First-principles data

Crystal  System  Theory  Result
hydroxylated α-Al2O3(0001) slab carrying 15.3 bridging OH groups per square nanometre  reaction O-H* + O-B(OH)2* → (O)2B(OH)* + H2O (condensation; following O-H* + BCl3 → O-BCl2* + HCl and then O-BCl2* + H2O → O-BCl(OH)* + HCl and then O-BCl(OH)* + H2O → O-B(OH)2* + HCl; the grafted B is bonded to one O of the surface), 1.37 nm² cell  r2SCAN+rVV10  H-O distance at the transition state (a bond that the reaction forms) 1.47 Å; B-O distance at the transition state (a bond that the reaction forms) 1.85 Å; O-H distance at the transition state (a bond that the reaction breaks) 1.02 Å; B-O distance at the transition state (a bond that the reaction breaks) 1.45 Å; lower bound on the transition state's imaginary frequency 229 cm-1
low-cristobalite SiO2(101) with 4.9 single silanol groups per square nanometre  reaction O-VOCl2* + H2O + H2O → O-VOCl(OH)* + HCl + H2O (co-reactant's ligand exchange; following O-H* + VOCl3 → O-VOCl2* + HCl; the grafted V is bonded to one O of the surface), 1.63 nm² cell  r2SCAN+rVV10  H-O distance at the transition state (a bond that the reaction forms) 0.97 Å; H-Cl distance at the transition state (a bond that the reaction forms) 1.44 Å; V-O distance at the transition state (a bond that the reaction forms) 1.77 Å; O-H distance at the transition state (a bond that the reaction breaks, shorter of two) 1.38 Å; O-H distance at the transition state (a bond that the reaction breaks, longer of two) 2.16 Å; V-Cl distance at the transition state (a bond that the reaction breaks) 2.88 Å